Calculated properties

2H β-GaSe, +2% biaxial strain in the (0001) plane, other dimensions held / PBE+D3(BJ) / energy relative to the unstrained cell 6.425 meV/atom / mean in-plane stress, positive in tension 2.141 GPa
FePtPdNi (space group Pmmm), -0.75% biaxial strain in the (010) plane / EAM (force field) / energy relative to the unstrained cell 0.834 meV/atom / mean in-plane stress, positive in tension -1.400 GPa
LiTl2InF6 (space group Fm-3m), +2% uniaxial strain along [001], other dimensions held / vdW-DF2 / energy relative to the unstrained cell 1.050 meV/atom / uniaxial stress, positive in tension 0.997 GPa
KLaSn2O6 (space group P4/mmm), -1.5% uniaxial strain along [001] / SevenNet-l3i5+D3(BJ) (machine-learned potential) / energy relative to the unstrained cell 2.499 meV/atom / uniaxial stress, positive in tension -4.039 GPa
SnSi2O6 (space group C2), +3.6% shear strain between [001] and [010] / GGA-PBEsol / energy relative to the unstrained cell 1.248 meV/atom / shear stress 0.803 GPa
WMoS2Te2, sheet, +3% biaxial strain in its plane / Stillinger-Weber (force field) / energy relative to the unstrained cell 19.01 meV/atom / mean in-plane stress, positive in tension 2.910 N/m
TiCo (space group Pm-3m), +1.5% biaxial strain in the (001) plane, other dimensions held / MEAM (force field) / energy relative to the unstrained cell 7.001 meV/atom / mean in-plane stress, positive in tension 5.818 GPa
Ta3VO10 (space group Pm), +0.8% biaxial strain in the (001) plane / PET-OMat-S+D3(BJ) (machine-learned potential) / energy relative to the unstrained cell 1.486 meV/atom / mean in-plane stress, positive in tension 1.981 GPa
NiPt (space group P-6m2), +1.2% uniaxial strain along [0001] / r²SCAN (remark: doubtful) / energy relative to the unstrained cell 1.774 meV/atom
ZrSi5N8 (space group Pm), -1.6% biaxial strain in the (100) plane / GFN1-xTB (tight binding) / energy relative to the unstrained cell 4.670 meV/atom / mean in-plane stress, positive in tension -3.934 GPa
BaSrHf2O6 (space group P4/mmm), +1% uniaxial strain along [001], other dimensions held / GGA-PBE / energy relative to the unstrained cell 1.271 meV/atom / uniaxial stress, positive in tension 3.089 GPa
Zn3TeO6 (space group R3), -3.6% biaxial strain in the (0001) plane / SevenNet-l3i5 (machine-learned potential) / energy relative to the unstrained cell 28.97 meV/atom / mean in-plane stress, positive in tension -11.77 GPa